RuFe (space group Cmmm), at 12 GPa; DFT (PBE); density of states within about 0.2 eV of the Fermi level 1.288 states/eV per atom; mean Fermi velocity 3.839 10⁵ m/s; spin polarisation near the Fermi level -2.66 %; largest spin moment on one atom 2.497 μB
Ge2MoSi2W (space group Amm2); DFT-LDA (remark: doubtful); density of states within about 0.2 eV of the Fermi level 0.139 states/eV per atom
AgMo (space group Pm-3m); PW91; density of states within about 0.2 eV of the Fermi level 1.400 states/eV per atom; energy relative to the Cmmm structure 459.9 meV/atom
Ag2AlCo (space group P3m1), at 10 GPa; RPBE; density of states within about 0.2 eV of the Fermi level 0.617 states/eV per atom; mean Fermi velocity 3.880 10⁵ m/s; spin polarisation near the Fermi level -29.38 %; largest spin moment on one atom 0.959 μB
SeSnTe (space group R3m), on the lattice of MoSeTe; PBE+D3(BJ); density of states within about 0.2 eV of the Fermi level 0.576 states/eV per atom; mean Fermi velocity 8.627 10⁵ m/s
Ni4SiGe3 (space group Pm), -0.8% biaxial strain in the (100) plane; DFT (PBE); density of states within about 0.2 eV of the Fermi level 0.288 states/eV per atom
GePdPt3Si3 (space group Pm), on the lattice of PdNi3GeSi3; LAK; density of states within about 0.2 eV of the Fermi level 0.204 states/eV per atom
Cu4CoNiSn2 (space group Amm2); DFT-LDA; density of states within about 0.2 eV of the Fermi level 0.569 states/eV per atom
O4TaTi (space group Cmmm); PBE+rVV10L; density of states within about 0.2 eV of the Fermi level 0.515 states/eV per atom; spin polarisation near the Fermi level 49.66 %; largest spin moment on one atom 0.470 μB
BaMnSb2 (space group I4/mmm); DFT (PBEsol) (remark: not the ground state; doubtful); density of states within about 0.2 eV of the Fermi level 0.788 states/eV per atom
L12 Ga3Lu; rev-vdW-DF2; density of states within about 0.2 eV of the Fermi level 0.382 states/eV per atom; mean Fermi velocity 8.015 10⁵ m/s; shear modulus (Hill average) 39.08 GPa; Young's modulus (Hill average) 99.08 GPa; elastic constant C11 122.1 GPa; elastic constant C12 45.60 GPa
Ta2VSi6 (space group C222), +3% biaxial strain in the (001) plane; SCAN; density of states within about 0.2 eV of the Fermi level 0.372 states/eV per atom
Al2Ni3Pt3 (space group Pmmm), +2.4% biaxial strain in the (001) plane; DFT-LDA; density of states within about 0.2 eV of the Fermi level 0.902 states/eV per atom; spin polarisation near the Fermi level -28.63 %; largest spin moment on one atom 0.328 μB
HfS2Se2V, 2D slab; DFT (PBEsol); density of states within about 0.2 eV of the Fermi level 0.459 states/eV per atom; spin polarisation near the Fermi level 74.31 %; largest spin moment on one atom 1.065 μB
Au2Cu2InSn (space group I4mm); DFT-LDA; density of states within about 0.2 eV of the Fermi level 0.307 states/eV per atom
MnP-type platinum monogermanide (space group Pnma), +2.25% biaxial strain in the (001) plane; DFT-LDA; density of states within about 0.2 eV of the Fermi level 0.246 states/eV per atom; energy relative to the unstrained cell 11.35 meV/atom; mean in-plane stress, positive in tension 5.021 GPa